## silanol-terminated SiO2(101) in the α-cristobalite structure, α_OH = 4.9 OH/nm² (single silanols only), reaction O-WCl4* + H2S → O-WCl3(SH)* + HCl (co-reactant's ligand exchange; following O-H* + WCl5 → O-WCl4* + HCl; the grafted W is bonded to one O and one OH of the surface), in-plane supercell area 1.63 nm²
transition-state theory on RPBE//r2SCAN+rVV10 results
remark: r2SCAN+rVV10 missed its lab check on barriers; the saddle may be that of another motion
log10 of the reaction rate per free site in s⁻¹ from the gas at 1 Torr and 100 °C: -0.4
log10 of the reaction rate per free site in s⁻¹ from the gas at 1 Torr and 200 °C: 0.2
log10 of the reaction rate per free site in s⁻¹ from the gas at 1 Torr and 300 °C: 0.6
log10 of the reaction rate per free site in s⁻¹ from the gas at 1 Torr and 400 °C: 1.0
log10(k/s⁻¹) from the adsorbed state at 100 °C: 4.1
log10(k/s⁻¹) from the adsorbed state at 200 °C: 6.0

## Si0.5Ge0.5(100)-(2×1), with one H on each dimer atom, etch step (*Ge)2(*SiH)Ge• + SF4(g) → (*Ge)2(*SiH)GeF + SF3(g) (the dangling bond taking F from SF4), 1.22 nm² cell
transition-state theory on HSE06-D3(BJ)//r2SCAN+rVV10 results
remark: this method missed its lab check on barriers; one random arrangement of the alloy; semilocal DFT tends to lower or remove radicals' barriers
log10 of the reaction rate per free site in s⁻¹ from the gas phase at 1 Torr and 25 °C: -2.7
log10 of the reaction rate per free site in s⁻¹ from the gas phase at 1 Torr and 250 °C: -0.7
log10 of the reaction rate per free site in s⁻¹ from the gas phase at 1 Torr and 600 °C: 0.5
log10(k/s⁻¹) for barrier crossing from the adsorbed state at 25 °C: 3.0
log10(k/s⁻¹) for barrier crossing from the adsorbed state at 250 °C: 7.3
log10(k/s⁻¹) for barrier crossing from the adsorbed state at 600 °C: 9.6

## NH2/NH-terminated β-Si3N4(0001) (6.0 NH2/nm², 6.0 NH/nm²), etch step (*N)2(*NH)SiH + HCl(g) → (*N)2(*NH)SiCl + H2(g) (HCl replacing H), A_cell = 1.50 nm²
transition-state theory on HSE06-D3(BJ)//r2SCAN+rVV10 with a ωB97M-V cluster correction results
remark: r2SCAN+rVV10 missed its lab check on barriers; a higher saddle may lie on the way
log10 of the reaction rate per free site in s⁻¹ from the gas phase at 1 Torr and 250 °C: -6.7
log10 of the reaction rate per free site in s⁻¹ from the gas phase at 1 Torr and 600 °C: -2.7

## fluorine-terminated germanium (110) with one Ge-F bond per top-layer atom, etch step (*Ge)(*GeF)2GeF + H2O(g) → (*Ge)(*GeF)2Ge(OH) + HF(g) (H2O replacing F), A_cell = 1.36 nm²
transition-state theory on HSE06-D3(BJ)//r2SCAN+rVV10 results
remark: r2SCAN+rVV10 missed its lab check on barriers
log10 of the reaction rate per free site in s⁻¹ from the gas phase at 1 Torr and 25 °C: -0.1
log10 of the reaction rate per free site in s⁻¹ from the gas phase at 1 Torr and 250 °C: 0.4
log10 of the reaction rate per free site in s⁻¹ from the gas phase at 1 Torr and 600 °C: 0.8
log10(k/s⁻¹) for barrier crossing from the adsorbed state at 25 °C: 3.7
log10(k/s⁻¹) for barrier crossing from the adsorbed state at 250 °C: 7.1
log10(k/s⁻¹) for barrier crossing from the adsorbed state at 600 °C: 8.9